DFT results

SiO2 (silicon dioxide) (P1, No. 1), Fe_i[0], 48-atom cell / r2SCAN+rVV10 / net spin moment of the cell: 4 μB / largest spin moment on one atom: 3.330 μB
HfNi3Zn2(10-10) surface (P-3m1, No. 164), 10.8 Å film / HSE / density of states within about 0.2 eV of the Fermi level: 0.394 states/eV per atom
Ba2CaO3 (Immm, No. 71) / SCAN+rVV10 / volume: 18 Å³/atom
Cs2OsO2Cl4(100) surface (I4/mmm, No. 139), 3.6 Å film / HISS / theoretical smallest direct gap: 4.346 eV